DFT results

Calculations on Sr8NiAg2 (C2/m) with r2SCAN+rVV10 yield a volume magnetization μ_0M of 0.002 T and an electron spin polarisation at ε_F of -23 %.